m-HfO₂, Cuᵢ, spin state with total moment 0 μB for defect charge +3 and 1 μB for defect charge +2 by HISS (remark: this method missed its lab check) -> transition level above valence band (+3/+2) 0.86 eV, transition level below conduction band (+3/+2) 5.71 eV
4H-SiC in P63mc, F on C's site next to P on C's site, in its lowest form at each charge by DD-r2SCAN (remark: not checked against measurements) -> transition level above valence band (+1/0) 2.78 eV, pressure coefficient of the transition level's height above the valence band (+1/0) 2 meV/GPa, pressure coefficient of the transition level's depth below the conduction band (+1/0) 1 meV/GPa
β-Ga₂O₃ in C2/m, monoclinic, Cl_O, at the 4i position with 3 Ga nearest neighbours at 1.91 Å on average by DD-RSH-CAM + a hydrogenic model with r2SCAN's band mass (remark: the host's gap may be too wide; this method missed its lab check) -> transition level above valence band (+1/0) 5.71 eV, transition level below conduction band (+1/0) 0.03 eV
beta-Si₃N₄, Nb_Si, spin state with total moment 0 μB for defect charge +1 and 1 μB for defect charge 0 by DD-r2SCAN -> transition level above valence band (+1/0) 3.00 eV, transition level below conduction band (+1/0) 3.95 eV
an adatom of N on free-standing monolayer 1T-HfS2 by rev-vdW-DF2 (remark: the same atoms are lower as another defect; such values missed their lab check) -> transition level above valence band (+1/0) 0.22 eV, transition level below conduction band (+1/0) 1.00 eV, transition level relative to the vacuum level (+1/0) -6.30 eV, transition level above valence band (0/-1) 0.86 eV, transition level below conduction band (0/-1) 0.36 eV, transition level relative to the vacuum level (0/-1) -5.66 eV
S on Mo's site in free-standing monolayer MoS2 (2H) under 2% biaxial tension by HSE06 hybrid DFT (remark: a charge is only barely stable; such values missed their lab check) -> transition level above valence band (+1/0) 0.09 eV, transition level below conduction band (+1/0) 1.66 eV, transition level relative to the vacuum level (+1/0) -6.19 eV
vacancy of Se beside a vacancy of Se across the layer in free-standing monolayer SnSe (puckered) by dielectric-dependent range-separated hybrid r2SCAN (remark: one charge is never the lowest in HSE06 (negative U); such values missed their lab check) -> transition level above valence band (+1/0) 0.57 eV, transition level below conduction band (+1/0) 1.62 eV, transition level relative to the vacuum level (+1/0) -4.51 eV
wurtzite InN in P63mc, interstitial Cu by DD-RSH-CAM + a hydrogenic model with r2SCAN's band mass (remark: an unsure finite-size correction; a lower state may be missing; less sure for a partly filled d or f shell; this method missed its lab check) -> transition level above valence band (+1/0) 0.68 eV, transition level below conduction band (+1/0) 0.00 eV
Al on B's site beside a vacancy of N in free-standing monolayer h-BN by r2SCAN+rVV10+SOC (remark: such values missed their lab check) -> transition level above valence band (+1/0) 1.17 eV, transition level relative to the vacuum level (+1/0) -4.87 eV, transition level above valence band (0/-1) 3.85 eV, transition level relative to the vacuum level (0/-1) -2.19 eV
ZnInGaO₄ in R3m, rhombohedral, Ir_Ga by HSE06 hybrid DFT (remark: spin-orbit coupling matters here, and is left out; less sure for a partly filled d or f shell; the host's gap may be too narrow) -> transition level above valence band (+2/+1) 0.78 eV, transition level below conduction band (+2/+1) 2.26 eV, transition level above valence band (+1/0) 1.80 eV, transition level below conduction band (+1/0) 1.23 eV
ZrO2 in P42/nmc, interstitial Pt by r2SCAN with HSE06 band edges (remark: a lower state may be missing; spin-orbit coupling matters here, and is left out; less sure for a partly filled d or f shell; the host's gap may be too narrow) -> transition level above valence band (+2/0) 3.40 eV, transition level below conduction band (+2/0) 2.31 eV
diamond cubic Si, Pᵢ by r2SCAN with HSE06 band edges (remark: a lower state may be missing; a charge may not be stable) -> transition level above valence band (+1/0) 0.70 eV, transition level below conduction band (+1/0) 0.44 eV, transition level above valence band (0/-1) 0.77 eV, transition level below conduction band (0/-1) 0.37 eV